Simulation summary

compound & symmetry & system & theory & result \\
\hline
orthorhombic CsRbMgCd2Te4(100) slab & Ima2 & - & r2SCAN+rVV10 & ionization potential 3.2 eV \\
rhombohedral HfNbC2 & R-3m & element: C & r2SCAN, initial state alone & mean initial-state estimate of the C 1s binding energy 283.55 eV; range of the initial-state estimates of C 1s over the sites 0.00 eV \\
monoclinic Ge2B2O7 & C2/m & - & DD-r2SCANH with spin-orbit coupling & computed band gap 6.1 eV \\
Zn16Zr15TiN32 & Pm & - & r2SCAN meta-GGA & bulk modulus 146 GPa \\
MgBeSi2N4 & Pmn21 & - & DD-RSH-CAM & computed band gap 6.8 eV \\
rhombohedral Cs2Cd(SeO3)2 & R-3m & - & HSE06 hybrid DFT & computed least direct gap 5.41 eV; computed band gap with spin-orbit coupling 5.19 eV; density 5.00 g/cm³; energy above competing phases 0 meV/atom \\
orthorhombic BaOs2Si2 & Fddd & - & r2SCAN meta-GGA & volume 20 Å³/atom \\
Th2Ge2NbN7 & P-421m & - & HSE06 hybrid DFT & computed band gap 3.6 eV \\
monoclinic K3NaLuTaO6 & C2 & - & r2SCANh & magnetic moment 0.0 μB/atom \\
hexagonal KNbS2 & P-6m2 & - & r2SCAN+rVV10 & density 4.11 g/cm³; energy above competing phases -24 meV/atom; cohesive energy 4.89 eV/atom \\
orthorhombic AgTe & Pbca & - & r2SCAN+rVV10 & formation energy 0.0 eV/atom \\
MgBe2Al2N4 & P-3m1 & - & HSE06 hybrid DFT & computed least direct gap 4.13 eV; density 3.20 g/cm³; energy above competing phases 89 meV/atom \\
rhombohedral NaInSnP2 & R3m & temperature: 300 & Boltzmann equation in r2SCAN+rVV10 & mean lattice thermal conductivity at 300 K by the Boltzmann equation in r2SCAN 4.36 W/(m K); lattice thermal conductivity in r2SCAN with dispersion forces at 300 K in the worst direction 1.88 W/(m K); ratio of the lattice thermal conductivity in r2SCAN with dispersion forces at 300 K in the best direction to that in the worst 3; mean width of the phonons, as a share of their frequency, in r2SCAN with dispersion forces at 300 K 2.1 %; share of the lattice thermal conductivity that is tunnelling between modes at 300 K by the Boltzmann equation in r2SCAN 1.65 % \\
rhombohedral Ba2Y9P8 & R-3m & - & r2SCAN+rVV10 & formation energy -1.6 eV/atom \\
orthorhombic lithium metaborate(001) slab & Pbcm & - & r2SCAN meta-GGA & ionization potential 7.0 eV \\
delafossite CuInO2 & R-3m & - & AMSET without the carriers' screening of phonons (r2SCAN's bands fitted to HSE06's, with spin-orbit coupling) & share of polar phonons in the pure crystal's scattering of holes at 600 K 95 %; ratio of the best axis's peak power factor with holes at 600 K by AMSET to the worst axis's at that doping 10.1; peak power factor with holes at 600 K by AMSET along the best axis 15.4 μW/(cm K²); conductivity with 10¹⁹ holes per cm³ at 600 K by AMSET 3 S/cm; mobility with 10¹⁹ holes per cm³ at 600 K by AMSET 2 cm²/(V s) \\